Simulation summary

Formula  Symmetry  System  Method  Remark  Total barium spin population [electrons]  Total hafnium spin population [electrons]  Total oxygen spin population [electrons]  Total tantalum spin population [electrons]
monoclinic hafnium oxide  P21/c  Ba–Ta defect pair (BaHf–TaHf), charge 0, spin 1/2, about C1 symmetry  r2SCAN on HSE06 geometries  this charge is never the stable one  0.02  -0.03  1.00  0.00